Computed values

DFT (r2SCAN) run on reduced-density amorphous InGaZnO4 (ρ = 4.75 g cm⁻³), In atom (with a share of the trapped electrons; neighbours O at 2.16, 2.34 and 2.46 Å; nearest metal Zn at 2.99 Å; 2.49 Å from the defect) at interstitial H (charge -1; as a hydroxyl; nearest metals Ga at 2.4 Å, In at 2.5 Å, In at 2.6 Å, In at 2.8 Å and Ga at 3.0 Å) (remark: a learned potential made the glass; it may ionize in a larger cell; metals trap two of the electrons, and in HSE06 such forms are almost never as stable as charge +1) finished: gain of s electrons in the atom's sphere (relative to the same atom without the defect) = 0.35
DFT (PBEsol) run on La-substituted wurtzite GaN (33.3% cation-site substitution), (0001) film, +1% biaxial strain, one Ga32La16N48 SQS (remark: the same calculation in r2SCAN+rVV10 missed its lab check) finished: optical permittivity perpendicular to c = 7.62, optical permittivity along c = 7.54
hybrid DFT (HSE06) run on monoclinic ZrO2, F_i, spin-polarized, total moment 1 μB at charge state 0 and 0 μB at charge state -1, not the lowest-energy structure but a metastable one at charge state -1 (remark: the host also self-traps holes; such energies were too low in their lab check) finished: vertical emission energy if radiative (hole capture at charge -1) = 0.22 eV, vertical photoionization energy (hole release from charge 0) = 3.61 eV
PBE0-D3(BJ)//ωB97X-D3(BJ) run on gas-phase dissociation ZnMe(dmp) → Zn(dmp) + CH3, dmp: 3-dimethylaminopropyl (remark: not checked against measurements) finished: bond dissociation energy at 0 K = 3.07 eV